{"formula": "F-43m SiC(110) on Fd-3m CoCr2O4(110)", "xc": "r2SCAN+rVV10", "work per unit area to separate the interface into two free surfaces [J/m2]": 2.57, "minimum interfacial distance [angstrom]": 1.68, "interface dipole [eV]": 0.91}
{"formula": "R-3m MoB2(01-12) on P63/mmc Dy(0001)", "xc": "r2SCAN+rVV10", "work per unit area to separate the interface into two free surfaces [J/m2]": 3.83, "minimum interfacial distance [angstrom]": 2.46, "contact potential difference V_CPD [eV]": 0.92}
{"formula": "film of Cs2PtC2(11-20) [P-3m1] on BeS(110) [F-43m]", "xc": "r2SCAN+rVV10", "work per unit area to separate the interface into two free surfaces [J/m2]": 0.44, "minimum interfacial distance [angstrom]": 2.27, "interface dipole [eV]": -2.02}
{"formula": "film of LaRh2(110) [Fd-3m] on CaZrO3(100) [Pnma]", "xc": "r2SCAN+rVV10", "remark": "this method failed a lab check: work of separation", "work per unit area to separate the interface into two free surfaces [J/m2]": 1.98}
{"formula": "film of ScPdSb(110) [F-43m] on Zn2SnO4(100) [Imma] [spinel (110)]", "xc": "r2SCAN+rVV10", "work per unit area to separate the interface into two free surfaces [J/m2]": 2.12, "minimum interfacial distance [angstrom]": 1.96, "interface dipole [eV]": -1.03}
{"formula": "film of GeO2(100) [P42/mnm] on Si2CN4(100) [Aea2]", "xc": "r2SCAN+rVV10", "work per unit area to separate the interface into two free surfaces [J/m2]": 1.51, "minimum interfacial distance [angstrom]": 1.65, "interface dipole [eV]": -0.03}
{"formula": "film of Nd(0001) [P63/mmc] on SiO2(101) [I-42d]", "xc": "r2SCAN+rVV10", "remark": "this method failed a lab check: work of separation", "work per unit area to separate the interface into two free surfaces [J/m2]": 1.73}
{"formula": "film of MoSi2(101) [I4/mmm] on TaO2(100) [P42/mnm]", "xc": "r2SCAN+rVV10", "work per unit area to separate the interface into two free surfaces [J/m2]": 1.47, "minimum interfacial distance [angstrom]": 1.69, "contact potential difference V_CPD [eV]": 0.66}
{"formula": "film of Ta(110) [Im-3m] on BAs(110) [F-43m]", "xc": "r2SCAN+rVV10", "remark": "this method failed a lab check: work of separation", "work per unit area to separate the interface into two free surfaces [J/m2]": 4.09}
{"formula": "I4/mmm ZrAl3(101) on P63/mmc Ti2AlC(0001)", "xc": "r2SCAN+rVV10", "work per unit area to separate the interface into two free surfaces [J/m2]": 3.63, "minimum interfacial distance [angstrom]": 2.54, "contact potential difference V_CPD [eV]": -0.45}
{"formula": "film of Co2Al9(001) [P21/c] on NbN(100) [Fm-3m]", "xc": "r2SCAN+rVV10", "work per unit area to separate the interface into two free surfaces [J/m2]": 2.02, "minimum interfacial distance [angstrom]": 1.92, "contact potential difference V_CPD [eV]": 1.32}
{"formula": "Sn(100)/wurtzite-type ZnO(11−20) interface", "xc": "r2SCAN+rVV10", "remark": "this method failed a lab check: a work of adhesion's change between two substrates", "reversible work per unit area to separate the interface into two free surfaces [J/m2]": 0.89, "metal–substrate work of adhesion Wa (not exceeding 2σ_metal) [J/m2]": 0.89}
{"formula": "film of CaS(100) [Fm-3m] on Pb2O3(10-1) [P21/c]", "xc": "r2SCAN+rVV10", "work per unit area to separate the interface into two free surfaces [J/m2]": 0.70, "minimum interfacial distance [angstrom]": 2.28, "interface dipole [eV]": -0.56}
{"formula": "film of RuIn3(001) [P42/mnm] on Zr3GeO8(001) [I-42m]", "xc": "r2SCAN+rVV10", "work per unit area to separate the interface into two free surfaces [J/m2]": 0.66, "minimum interfacial distance [angstrom]": 2.27, "interface dipole [eV]": 0.24}
{"formula": "Fm-3m ZrB12(100) on P4/nmm SnO(001)", "xc": "r2SCAN+rVV10", "remark": "this method failed a lab check: work of separation", "work per unit area to separate the interface into two free surfaces [J/m2]": 1.24}
{"formula": "Ta(110)/CuAl2-type Ni2B(101) interface", "xc": "r2SCAN+rVV10", "remark": "this method failed its lab check", "reversible work per unit area to separate the interface into two free surfaces [J/m2]": 5.10, "metal–substrate work of adhesion Wa (not exceeding 2σ_metal) [J/m2]": 5.10, "wetting angle θ [deg]": 39}
{"formula": "film of Sm(0001) [P63/mmc] on Mn5Ge3(0001) [P63/mcm]", "xc": "r2SCAN+rVV10", "work per unit area to separate the interface into two free surfaces [J/m2]": 2.63, "minimum interfacial distance [angstrom]": 2.86, "contact potential difference V_CPD [eV]": -0.32}
{"formula": "film of SrMg2N2(10-11) [P-3m1] on Ba2OTe(001) [P4/nmm]", "xc": "r2SCAN+rVV10", "work per unit area to separate the interface into two free surfaces [J/m2]": 0.39, "minimum interfacial distance [angstrom]": 3.11, "interface dipole [eV]": 0.19}
{"formula": "film of AgGaTe2(110) [I-42d] on AgAlTe2(110) [I-42d], lattice match 4", "xc": "r2SCAN+rVV10", "reversible work per unit area to separate the interface into two free surfaces [J/m2]": 0.33, "minimum distance across the interface [angstrom]": 2.48, "interface dipole [eV]": -0.06}
{"formula": "P-31m Ta2N(0001) on Pa-3 SrN2O6(111)", "xc": "r2SCAN+rVV10", "remark": "this method failed a lab check: work of separation", "work per unit area to separate the interface into two free surfaces [J/m2]": 6.78}
{"formula": "Pm-3m CsAu(110) on P21/m ZrS3(001)", "xc": "r2SCAN+rVV10", "work per unit area to separate the interface into two free surfaces [J/m2]": 0.32, "minimum interfacial distance [angstrom]": 3.27, "interface dipole [eV]": -0.84}
{"formula": "Ir(001)/ilmenite-type MgTiO3(10−14) interface", "xc": "r2SCAN+rVV10", "remark": "this method failed a lab check: a work of adhesion's change between two substrates", "reversible work per unit area to separate the interface into two free surfaces [J/m2]": 1.35, "metal–substrate work of adhesion Wa (not exceeding 2σ_metal) [J/m2]": 1.35, "wetting angle θ [deg]": 128}
{"formula": "film of ZrSi(111) [Cmcm] on PtF4(110) [Fdd2]", "xc": "r2SCAN+rVV10", "remark": "this method failed a lab check: work of separation", "work per unit area to separate the interface into two free surfaces [J/m2]": 6.14}
{"formula": "film of CdSnP2(110) [I-42d] on BeTe(110) [F-43m]", "xc": "r2SCAN+rVV10", "reversible work per unit area to separate the interface into two free surfaces [J/m2]": 1.41, "minimum distance across the interface [angstrom]": 2.10, "interface dipole [eV]": 0.01}